## ZrNi7Si8 in Amm2, on the lattice of ZrTi7Si8
PBEsol results
density of states within about 0.4 eV of the Fermi energy: 0.547 states/eV per atom

## Sn2Si5C2Ge5 in R3m
PET-MAD-S 1.6 (machine-learned potential) results
compression modulus: 84 GPa